Calculations on Rh(001) on AlF3(11−20) (rhombohedral trifluoride structure) with r²SCAN+rVV10 with HSE06 band edges yield an electron Schottky barrier of 3.34 eV.
Calculations on P-6m2 GaSe(0001) on P4/nmm SnO(001) with r²SCAN+rVV10 with HSE06 band edges yield a band offset VBM(GaSe) − VBM(SnO) of -1.07 eV and a band offset CBM(GaSe) − CBM(SnO) of 0.472 eV.